DFT results

r2SCAN run on NbP2 (C2/m), (001) surface finished: surface energy = 1.73 J/m²
HSE06+D3 run on rhombohedral CsLiO (R-3m) finished: computed band gap = 3.45 eV